[ωB97X-D3(BJ)] gaseous RhH(OAc)2⁻, doublet, anion of: bis(acetato)hydridorhodium: lowest Hirshfeld spin population on one acetato ligand = 0.01, highest Hirshfeld spin population on one acetato ligand = 0.04